First-principles data

TiW$_2$C$_2$ (titanium tungsten carbide) [Immm, no. 71] by SevenNet-0 (machine-learned potential) → polycrystalline shear modulus in the Voigt-Reuss-Hill approximation 97.00 GPa, VRH-averaged elastic modulus E 258.3 GPa, VRH Poisson's ratio 0.331, longitudinal sound speed in the polycrystalline material 5.598 km/s, polycrystalline shear wave velocity 2.811 km/s, Debye characteristic temperature from elastic data 411.2 K
BeS (beryllium sulfide) [P4$_2$/mnm, no. 136] by DFT (r2SCAN) → polycrystalline shear modulus in the Voigt-Reuss-Hill approximation 48.63 GPa, VRH-averaged elastic modulus E 123.6 GPa, C$_{11}$ 135.3 GPa, C$_{12}$ 68.25 GPa, C$_{13}$ 52.44 GPa
Al$_4$AsNP$_2$ [P-4m2, no. 115] by DFT (PBEsol) → polycrystalline shear modulus in the Voigt-Reuss-Hill approximation 48.82 GPa, VRH-averaged elastic modulus E 125.5 GPa, C$_{11}$ 178.9 GPa, C$_{12}$ 55.65 GPa, C$_{13}$ 75.38 GPa
AgBrI$_3$Na$_3$ [Pm-3m, no. 221] by SevenNet-0 (machine-learned potential) → polycrystalline shear modulus in the Voigt-Reuss-Hill approximation 8.07 GPa, VRH-averaged elastic modulus E 21.27 GPa, C$_{11}$ 32.00 GPa, C$_{12}$ 13.20 GPa, C$_{44}$ 7.29 GPa, VRH Poisson's ratio 0.318
OSb$_2$Se$_2$ [C2/m, no. 12] by rVV10 → polycrystalline shear modulus in the Voigt-Reuss-Hill approximation 15.72 GPa, VRH-averaged elastic modulus E 39.91 GPa, VRH Poisson's ratio 0.270
MgPb$_2$Sn$_3$Te$_6$ (magnesium lead tin telluride) [C2/m, no. 12] by PET-OMat-S (machine-learned potential) → polycrystalline shear modulus in the Voigt-Reuss-Hill approximation 19.68 GPa, VRH-averaged elastic modulus E 50.08 GPa, VRH Poisson's ratio 0.272, longitudinal sound speed in the polycrystalline material 3.097 km/s, polycrystalline shear wave velocity 1.733 km/s, Debye characteristic temperature from elastic data 179.1 K
AgCuGeTe$_4$Zn [I-4, no. 82] by hybrid DFT (HSE06) → polycrystalline shear modulus in the Voigt-Reuss-Hill approximation 20.82 GPa, VRH-averaged elastic modulus E 54.48 GPa, C$_{11}$ 65.61 GPa, C$_{12}$ 38.42 GPa, C$_{13}$ 38.50 GPa, C$_{33}$ 64.80 GPa
intermetallic Y$_3$CuNi$_2$ [P4/mmm, no. 123] by MACE-MPA-0 (machine-learned potential) → polycrystalline shear modulus in the Voigt-Reuss-Hill approximation 29.20 GPa, VRH-averaged elastic modulus E 77.56 GPa, C$_{11}$ 123.3 GPa, C$_{12}$ 48.77 GPa, C$_{13}$ 50.80 GPa, C$_{33}$ 128.8 GPa
InLiSSe [I2$_1$2$_1$2$_1$, no. 24] by SevenNet-l3i5 (machine-learned potential) → polycrystalline shear modulus in the Voigt-Reuss-Hill approximation 15.43 GPa, VRH-averaged elastic modulus E 39.89 GPa, VRH Poisson's ratio 0.293, longitudinal sound speed in the polycrystalline material 3.708 km/s, polycrystalline shear wave velocity 2.007 km/s, Debye characteristic temperature from elastic data 227.4 K
intermetallic ScZn$_4$Al [F-43m, no. 216] by SevenNet-0 (machine-learned potential) → polycrystalline shear modulus in the Voigt-Reuss-Hill approximation 12.29 GPa, VRH-averaged elastic modulus E 35.07 GPa, C$_{11}$ 92.11 GPa, C$_{12}$ 73.32 GPa, C$_{44}$ 14.71 GPa, VRH Poisson's ratio 0.426
Sn3Si11 [I-4m2] by PET-OMat-S (machine-learned potential) → polycrystalline shear modulus in the Voigt-Reuss-Hill approximation 43.68 GPa, VRH-averaged elastic modulus E 108.9 GPa, C$_{11}$ 134.5 GPa, C$_{12}$ 30.00 GPa, C$_{13}$ 51.05 GPa, C$_{33}$ 111.9 GPa
Ti2MoNi [P4/mmm] by EAM (force field) → polycrystalline shear modulus in the Voigt-Reuss-Hill approximation 59.97 GPa, VRH-averaged elastic modulus E 157.3 GPa, C$_{11}$ 199.7 GPa, C$_{12}$ 112.6 GPa, C$_{13}$ 117.7 GPa, C$_{33}$ 165.0 GPa